formula  case  functional  remark  barrier to migrate 10 Å from its lowest site [eV]
extra titanium atom in fluorosilicate glass (SiOF) with F content of 7%  charge 0, mean over cells  DFT-r2SCAN  not checked against measurements; the glass is a bond-switching model; charge or spin leaves the guest in some cells; a lower path may be missing  2.23
Ag interstitial in a-Si<sub>4</sub>O<sub>5</sub>N<sub>2</sub>  charge +1, mean over cells  HSE06 on r2SCAN geometries  not checked against measurements; a learned potential made the glass  0.90
Rh interstitial in a-TiO<sub>2</sub>  charge +1, mean over cells  r2SCAN+rVV10 on r2SCAN geometries  not checked against measurements; a learned potential made the glass  2.21
single Ti interstitial in silicon-rich amorphous SiN:H with 13% H content  charge 0, mean over cells  PBEsol on r2SCAN geometries  not checked against measurements; the glass is a bond-switching model; a lower path may be missing; an electronic state is unsure  3.37
a-SiOₓ with x = 1.5 and one extra Ir atom  charge 0, mean over cells  PBEsol on r2SCAN geometries  not checked against measurements; the glass is a bond-switching model; may be too low, as a lower state was found  3.55
Ru interstitial in a-Ge<sub>2</sub>As<sub>3</sub>Se<sub>5</sub>  charge 0, mean over cells  DFT-r2SCAN  not checked against measurements; a learned potential made the glass; the guest binds to a flaw of the glass in some cells; the glass settles at the lowest site, which raises the barrier; a lower path may be missing  2.27
isolated Co atom dissolved in a-SiOC (9% C, no H)  charge 0, mean over cells  HSE06 on r2SCAN geometries  not checked against measurements; the glass is a bond-switching model; an electronic state is unsure  2.41
extra W atom in organosilicate glass (SiCOH) with one methyl group to each Si  charge +1, mean over cells  DD-PBE0 on r2SCAN geometries  not checked against measurements; the glass is a bond-switching model; a saddle is unconfirmed; a lower path may be missing  5.47
additional Pb atom in organosilicate glass (SiCOH) with a 25% fraction of CH<sub>2</sub> bridging groups  charge 0, mean over cells  r2SCAN+rVV10 on r2SCAN geometries  not checked against measurements; the glass is a bond-switching model; a lower path may be missing  1.93
an extra Sc atom in hydrogenated amorphous silicon carbide (SiC:H) with 42% H  charge +1, mean over cells  r2SCAN+rVV10 on r2SCAN geometries  not checked against measurements; the glass is a bond-switching model; a lower path may be missing  3.11
isolated Y atom dissolved in a-SiOC (9% C, no H)  charge +1, mean over cells  DD-PBE0 on r2SCAN geometries  not checked against measurements; the glass is a bond-switching model; charge or spin leaves the guest in some cells; an electronic state is unsure; a lower path may be missing  3.76
Ag interstitial in a-TiO<sub>2</sub>  charge +1, mean over cells  r2SCAN+rVV10 on r2SCAN geometries  not checked against measurements; a learned potential made the glass; a lower path may be missing  1.70
Mg interstitial in a-ZrO<sub>2</sub>  charge +2, mean over cells  DFT-r2SCAN  not checked against measurements; a learned potential made the glass  3.18
Ru interstitial in a-La<sub>2</sub>O<sub>3</sub>  charge +2, mean over cells  DFT-r2SCAN  not checked against measurements; a learned potential made the glass; a lower path may be missing; may be too low, as a lower state was found; a saddle is unconfirmed; the glass settles at the lowest site, which raises the barrier  4.21
an extra Ge atom in organosilicate glass (SiCOH) with one methyl group to each Si  charge 0, mean over cells  DD-PBE0 on r2SCAN geometries  not checked against measurements; the glass is a bond-switching model; a lower path may be missing  3.06
single La interstitial in silicon-rich amorphous SiN:H with 13% H content  charge +1, mean over cells  HSE06 on r2SCAN geometries  not checked against measurements; the glass is a bond-switching model  3.06